Computed values

P-6m2 NbN(10-10) on a Fm-3m MgO(100) substrate
functional: r2SCAN+rVV10 with HSE06 band edges
remark: this method failed a lab check: a barrier's change between two metals on one substrate
Schottky barrier to the conduction band: 4.01 eV
Schottky barrier to the valence band: 2.68 eV

R-3c Al2O3(0001) on P3_121 AlAsO4(0001), coincidence cell 2
functional: r2SCAN+rVV10 with HSE06 band edges
valence-band edge of the film above that of the substrate: 0.620 eV
conduction-band edge of the film above that of the substrate: 2.58 eV

P2/c ZnWO4(010) deposited on P2_1/c Ag2SiS3(001)
functional: r2SCAN+rVV10
work of separation W_sep: 0.461 J/m^2
shortest interatomic distance across the interface: 2.48 Å
interface dipole: 0.0340 eV

Fm-3m LiI(100) on R-3c GaBO3(10-11)
functional: r2SCAN+rVV10 with HSE06 band edges
valence-band edge of the film above that of the substrate: 3.30 eV
conduction-band edge of the film above that of the substrate: 1.96 eV

Pm-3m ScPt3(100) deposited on Fm-3m CaS(100)
functional: r2SCAN+rVV10
remark: this method failed a lab check: work of separation
work of separation W_sep: 1.62 J/m^2

ZnO/CdZnO (25% Cd) heterostructure, coherently strained to (10−10)-oriented Cd0.25Zn0.75O
functional: HSE06 + SOC
remark: this method failed a lab check: barrier for holes
valence-band edge of the first layer above that of the second layer: -0.0319 eV

Bi2Re2O9 in I4/mmm
functional: r2SCAN meta-GGA
formation energy per atom: -1.61 eV atom⁻¹

Fm-3m TiN(100) deposited on Ia-3 Pr2O3(100)
functional: r2SCAN+rVV10
shortest interatomic distance across the interface: 1.78 Å
interface dipole: -0.232 eV

Im-3m Ta(110) deposited on Fm-3m CoSi2(110), coincidence cell 2
functional: r2SCAN+rVV10
work of separation W_sep: 4.72 J/m^2
shortest interatomic distance across the interface: 2.39 Å
ΔΦ (film relative to the substrate): -0.0229 eV

CsScHf3Zr8N16 in R-3m
functional: r2SCAN meta-GGA
bulk modulus: 70 GPa

TaSe2 contact to PtTe2 monolayer
functional: r2SCAN+rVV10
work of adhesion W_adh for rigid separation: 0.330 J/m^2
monolayer–substrate separation: 3.36 Å
WF of the contact: 5.64 eV
change in vacuum level upon adsorption of the 2D material: -0.731 eV

P4_2/nmc ZrO2(100) deposited on Ama2 Sr2SnS4(010), coincidence cell 3
functional: r2SCAN+rVV10
work of separation W_sep: 0.873 J/m^2
shortest interatomic distance across the interface: 2.33 Å
interface dipole: 0.379 eV